First-principles data

Mn₂CuSe₄ in I4₁/amd, No. 141, platinum replacing manganese (Pt_Mn), on 1 of 8 sublattice sites
functional: HSE12s
net spin magnetisation per cell: 25 μB
maximum spin magnetic moment on a single atom: 4.336 μB

LaSe₂ in P2₁/c, No. 14, bismuth replacing selenium (Bi_Se) (next to 1 Se), on 1 of 16 sublattice sites
functional: GGA-PBEsol
remark: doubtful
net spin magnetisation per cell: 0.157 μB
maximum spin magnetic moment on a single atom: 0.033 μB

ordered BiSbS₀.₅Te₂.₅ in Cm, No. 8, neutral antimony-on-tellurium antisite defect (Sb_Te) (site 5 of 5), calculated in a cell of 30 atoms
functional: PBEsol+D3
remark: doubtful
net spin magnetisation per cell: 0.002 μB
maximum spin magnetic moment on a single atom: 0.000 μB

ordered Ga₂.₅Al₀.₅N₂P in P3, No. 143, neutral nitrogen monovacancy (V_N) (next to 1 Al and 3 Ga), calculated in a cell of 36 atoms
functional: rMS-RPBEl
remark: doubtful
net spin magnetisation per cell: 0.406 μB
maximum spin magnetic moment on a single atom: 0.068 μB

Cu2ZnSiSe4 in Pmn21, Mn substituting for Si, 1 in 4
functional: GGA-PBEsol
net spin magnetisation per cell: 3 μB
maximum spin magnetic moment on a single atom: 3.344 μB

AgCl in R3m, No. 160, selenium replacing chlorine (Se_Cl) (site 2 of 4), on 1 of 16 sublattice sites
functional: HSE
remark: doubtful
net spin magnetisation per cell: 1 μB

β-SeO₂, silver replacing selenium (Ag_Se) (site 2 of 2), on 1 of 8 sublattice sites
functional: r²SCAN+rVV10
net spin magnetisation per cell: 1 μB
maximum spin magnetic moment on a single atom: 0.476 μB

Mg₂SiO₄ in Fddd, No. 70, aluminum replacing silicon (Al_Si), on 1 of 4 sublattice sites
functional: GGA-PBEsol
net spin magnetisation per cell: 1 μB
maximum spin magnetic moment on a single atom: 0.123 μB

ordered Hf₀.₅Zr₀.₂₅Ti₀.₂₅S₂ in P3m1, No. 156, neutral sulfur monovacancy (V_S) (site 6 of 8), calculated in a cell of 36 atoms
functional: r²SCAN+D3(BJ)
net spin magnetisation per cell: 1.981 μB
maximum spin magnetic moment on a single atom: 0.527 μB

cubic perovskite BaMoO3 in Pm-3m, Ce substituting for Ba, 25% Ce
functional: r²SCAN
remark: doubtful
net spin magnetisation per cell: 0.646 μB

triclinic W₂La₂O₉, silver replacing tungsten (Ag_W) (5-fold site), on 1 of 4 sublattice sites
functional: r²SCAN+rVV10
net spin magnetisation per cell: 1 μB
maximum spin magnetic moment on a single atom: 0.660 μB

ordered AlP₀.₅As₀.₅ in Pca2₁, No. 29, neutral phosphorus monovacancy (V_P), calculated in a cell of 32 atoms
functional: r²SCAN+D3(BJ)
net spin magnetisation per cell: 1 μB
maximum spin magnetic moment on a single atom: 0.128 μB

Zn₃BeS₂Se₂ in Cmm2, No. 35, neutral zinc monovacancy (V_Zn) (site 2 of 2), calculated in a cell of 32 atoms
functional: r²SCAN+D3(BJ)-ATM
remark: doubtful: the moment doesn't fit the electron count, so bands are partly filled on this k-mesh
net spin magnetisation per cell: 0.889 μB
maximum spin magnetic moment on a single atom: 0.145 μB

HfGeO4 in I41/a, Zn substituting for Ge, 1 in 4
functional: r²SCAN
net spin magnetisation per cell: 2 μB
maximum spin magnetic moment on a single atom: 0.316 μB

WAg₂Se₄, niobium replacing tungsten (Nb_W) in a sheet, on 1 of 4 sublattice sites
functional: N12-SX
remark: doubtful
net spin magnetisation per cell: 1 μB

RbTlI2 in R-3m, Pb substituting for Tl, 1 in 7
functional: LDA
remark: doubtful: the moment doesn't fit the electron count, so bands are partly filled on this k-mesh
net spin magnetisation per cell: 0.751 μB
maximum spin magnetic moment on a single atom: 0.312 μB

RbGeFBr2 in P21/m, Ga substituting for Ge, 1 in 6
functional: r²SCAN+D3(BJ)-ATM
net spin magnetisation per cell: 1 μB
maximum spin magnetic moment on a single atom: 0.142 μB

GaSe, neutral Ga vacancy in a sheet, 36-atom cell
functional: GGA-PBEsol
net spin magnetisation per cell: 0.998 μB
maximum spin magnetic moment on a single atom: 0.017 μB

VHf₂NaF₁₁ in C2/m, No. 12, neutral fluorine monovacancy (v_F) (site 5 of 5), calculated in a cell of 30 atoms
functional: r²SCAN+D3(BJ)
net spin magnetisation per cell: 7 μB
maximum spin magnetic moment on a single atom: 2.517 μB

rhombohedral KNbO3 in R3m, Mn substituting for Nb, 1 in 7
functional: PBEsol+SOC
remark: doubtful
net spin magnetisation per cell: 4.008 μB

GaLuB₂O₆ in R3̄, No. 148, nitrogen replacing oxygen (N_O), 16.7% N doping
functional: GGA-PBEsol
net spin magnetisation per cell: 1 μB
maximum spin magnetic moment on a single atom: 0.460 μB

ordered Rb₁.₅K₀.₅S in P4̄m2, No. 115, bismuth replacing sulfur (Bi_S), on 1 of 8 sublattice sites
functional: PBEsol+D3
net spin magnetisation per cell: 1 μB
maximum spin magnetic moment on a single atom: 0.673 μB

alpha-As₂Te₃ in C2/m, No. 12, vanadium replacing tellurium (site 1 of 3), 5.56% V doping
functional: HSE06+D3(BJ)
net spin magnetisation per cell: 3 μB
maximum spin magnetic moment on a single atom: 2.549 μB

Sn₂Pt₉Co in P4/mmm, No. 123, neutral cobalt-on-tin antisite defect (Co_Sn), calculated in a cell of 24 atoms
functional: GGA-PBEsol
remark: not the ground state; doubtful
net spin magnetisation per cell: 10.24 μB

Na2MnSnBr6 in R3, neutral Na-on-Sn antisite, 40-atom cell
functional: GGA-PBEsol
net spin magnetisation per cell: 19 μB
maximum spin magnetic moment on a single atom: 4.323 μB

wurtzite ZnSe, iron replacing zinc (Fe_Zn), 5.56% Fe doping
functional: GGA-PBEsol
net spin magnetisation per cell: 4 μB
maximum spin magnetic moment on a single atom: 3.190 μB

InAl5P2As4 in Pm, Cd substituting for In, 1 in 4
functional: r²SCAN+rVV10
remark: doubtful: the moment doesn't fit the electron count, so bands are partly filled on this k-mesh
net spin magnetisation per cell: 0.750 μB
maximum spin magnetic moment on a single atom: 0.102 μB

CuGeO₃, neutral copper monovacancy (V_Cu) in a sheet, calculated in a cell of 30 atoms
functional: r²SCAN+rVV10
remark: not the ground state
net spin magnetisation per cell: 3 μB
maximum spin magnetic moment on a single atom: 0.655 μB

SrPb3Ti4O12 in Amm2, Ga substituting for Pb (site 1 of 3), 1 in 6
functional: GGA-PBEsol
remark: doubtful: it relaxed to a cell whose proportions differ from the given one's by over 8%
net spin magnetisation per cell: 1 μB
maximum spin magnetic moment on a single atom: 0.212 μB

ilmenite SnZnO₃, sodium replacing zinc (Na_Zn), on 1 of 8 sublattice sites
functional: r²SCAN+D3(BJ)-ATM
net spin magnetisation per cell: 0.994 μB
maximum spin magnetic moment on a single atom: 0.051 μB

alpha-OsP₄, neutral phosphorus monovacancy (V_P) (next to 2 Os and 2 P), calculated in a cell of 30 atoms
functional: GGA-PBEsol
remark: doubtful: the moment doesn't fit the electron count, so bands are partly filled on this k-mesh
net spin magnetisation per cell: 0.832 μB
maximum spin magnetic moment on a single atom: 0.121 μB

MnRaTeO₆ in P312, No. 149, neutral xenon at an interstitial site (Xeᵢ), calculated in a cell of 27 atoms
functional: mBEEF
net spin magnetisation per cell: 9 μB
maximum spin magnetic moment on a single atom: 2.782 μB